Computed values

## MoS3 (molybdenum trisulfide) (#74), biaxially strained by +2% in the (001) plane, cell otherwise fixed
DFT (PBEsol) results
average DOS within approximately ±0.2 eV of the Fermi level: 0.663 states/eV per atom
energy difference ΔE with respect to the unstrained lattice: 11.76 meV atom⁻¹
direction-averaged in-plane stress σip (positive for tension): 4.915 GPa

## In5As4Sb (#160)
revTPSS results
remark: doubtful: it includes the strain energy of another functional's geometry
E_form: -0.1 eV atom⁻¹

## CdZn4S3Te2 (#160), under biaxial strain of -1.5% in the (11-20) plane
Stillinger-Weber (force field) results
cell volume per atom: 24 Å³ per atom

## Cs3RbAg2P2 (#6)
r2SCAN+D4+SOC results
cell volume per atom: 34 Å³ per atom

## Au4H4SeS3 (Cm)
r2SCAN+D3(BJ) results
cell volume per atom: 19 Å³ per atom

## TiMnRhGe (#216), in the unit cell of TiMnRhSn
SCAN results
remark: doubtful
theoretical bandgap energy: 0.0 eV

## ScAlN2 (#59), +3% [100] uniaxial strain
SevenNet-l3i5 (machine-learned potential) results
energy difference ΔE with respect to the unstrained lattice: 9.826 meV atom⁻¹
uniaxial stress (+ tensile, − compressive): 10.16 GPa

## Cu2ZnSnSe3Te (Cm), +1.2% biaxial strain in the (001) plane
hybrid DFT (HSE06) results
remark: doubtful
theoretical minimum direct band gap: 0.560 eV

## Nb6AlBi (#200), in the unit cell of Nb6InBi
hybrid DFT (HSE06) results
theoretical bandgap energy: 0.0 eV

## CaAuAs (#186)
PET-MAD-S 1.6 (machine-learned potential) results
remark: doubtful
min. optical phonon freq. at Γ (imag. as negative): 26.68 cm-1

## CaCu2SiO4 (#121)
hybrid DFT (HSE06) results
remark: doubtful: it relaxed to a cell whose proportions differ from the given one's by over 8%
E_form: -2.0 eV atom⁻¹

## LiCa2AsO (#123)
hybrid DFT (HSE06) results
D_calc: 3.301 g/cm³
nearest-neighbor distance averaged over all atoms: 2.374 Å
a-axis lattice constant: 4.685 Å
cell length c: 4.079 Å
mean distance between the arsenic site and the 12 closest atoms: 3.175 Å

## wolframite-type zinc tungstate, -2.4% [001] uniaxial strain
DFT (r2SCAN) results
first-shell W bond distance (max.): 2.146 Å
average lateral strain: 0.915 %

## MoRhCu2 (#123), in the unit cell of TiRhCu2
DFT (LDA) results
average DOS within approximately ±0.2 eV of the Fermi level: 1.207 states/eV per atom
mean magnitude of the group velocity on the Fermi surface: 2.945 10⁵ m/s

## Y3Co2Ga (#123), biaxially strained by -2.25% in the (001) plane, cell otherwise fixed
hybrid DFT (HSE06) results
remark: doubtful
net magnetization: 0.2 μB per atom

## Cd2Au3Si (#166)
hybrid DFT (HSE06) results
incompressibility: 109 GPa